Calculated properties

compound  case  method  remark  result
amorphous indium-zinc oxide (1:2 In:Zn)  Zn atom (bonded to 4 O at 1.90 to 2.15 Å), defect-free, quenched sample 4  HSE06 on r²SCAN geometries  such values missed their lab check; a learned potential made the glass  quadrupole coupling C_Q of ⁶⁷Zn 27.6 MHz
amorphous gallium-zinc oxide (1:5 Ga:Zn)  Zn atom (bonded to 4 O at 1.94 to 2.04 Å) (the higher in coupling of 2 such), defect-free, quenched sample 6  HSE06 on r²SCAN geometries  such values missed their lab check; a learned potential made the glass  quadrupole coupling C_Q of ⁶⁷Zn 16.4 MHz
amorphous In-Zn oxide (In:Zn = 1:5)  Zn atom (bonded to 4 O; 2.60 Å from the defect) at interstitial H (charge +1; as a hydroxyl; nearest metals Zn at 2.3 Å, Zn at 2.4 Å, Zn at 2.5 Å, Zn at 2.6 Å and Zn at 3.1 Å)  HSE06 on r²SCAN geometries  such values missed their lab check; a learned potential made the glass; the sign means little, as η is near 1  quadrupole coupling C_Q of ⁶⁷Zn 13.0 MHz
amorphous indium-zinc oxide (1:3 In:Zn)  Zn atom (bonded to 4 O; 3.15 Å from the defect) at interstitial H (charge -1; as H on metal; nearest metals Zn at 1.6 Å, Zn at 2.4 Å, Zn at 2.4 Å, Zn at 2.7 Å and Zn at 3.2 Å)  DFT (r2SCAN)  such values missed their lab check; a learned potential made the glass; usually not the lowest form at this charge; includes a lasting rearrangement of the glass  quadrupole coupling C_Q of ⁶⁷Zn 23.5 MHz; field-gradient asymmetry η 0.28
amorphous In-Ga-Zn oxide (In:Ga:Zn = 1:3:6)  Zn atom (bonded to 3 O; to 4 O without the defect; 2.08 Å from the defect) at an O vacancy (charge 0; the missing O was bonded to 1 Ga and 3 Zn; nearest metals Ga at 1.6 Å, Zn at 1.6 Å, Zn at 2.1 Å, Zn at 2.4 Å and Ga at 3.4 Å)  LAK on r²SCAN geometries  such values missed their lab check; a learned potential made the glass  quadrupole coupling C_Q of ⁶⁷Zn 37.8 MHz
non-crystalline In–Ga–Zn oxide with [In]:[Ga]:[Zn] = 2:1:3  Zn atom (bonded to 3 O and 1 H; to 4 O without the defect; 1.68 Å from the defect) at an O vacancy holding one H (charge -1; as H on metal; the missing O was bonded to 1 In and 3 Zn; nearest metals In at 1.6 Å, Zn at 2.0 Å, Zn at 2.0 Å, Zn at 2.2 Å and Zn at 3.1 Å)  DFT (r2SCAN)  such values missed their lab check; a learned potential made the glass; it may ionize in a larger cell; metals trap two of the electrons, and in HSE06 such forms are almost never as stable as charge +1  quadrupole coupling C_Q of ⁶⁷Zn 30.5 MHz; field-gradient asymmetry η 0.21
amorphous gallium-zinc oxide (1:2 Ga:Zn)  Zn atom (bonded to 3 O; to 4 O without the defect; 1.96 Å from the defect) at an O vacancy with one H 2.4 Å away (charge -1; as H on metal; the missing O was bonded to 1 Ga and 3 Zn; the metals nearest to the vacant site are Zn at 1.6 Å, Ga at 1.8 Å, Zn at 2.0 Å, Zn at 2.5 Å and Zn at 3.5 Å)  HSE06 on r²SCAN geometries  such values missed their lab check; a learned potential made the glass; metals trap two of the electrons, and in HSE06 such forms are almost never as stable as charge +1  quadrupole coupling C_Q of ⁶⁷Zn 17.7 MHz
amorphous Ga-Zn oxide (Ga:Zn = 1:1)  Zn atom (bonded to 3 O; to 4 O without the defect; 2.41 Å from the defect) at an O vacancy holding one H (charge +1; as H on metal; the missing O was bonded to 2 Ga and 2 Zn; nearest metals Ga at 1.8 Å, Ga at 2.1 Å, Zn at 2.4 Å, Zn at 2.4 Å and Zn at 3.5 Å)  HSE06 on r²SCAN geometries  such values missed their lab check; a learned potential made the glass  quadrupole coupling C_Q of ⁶⁷Zn 54.4 MHz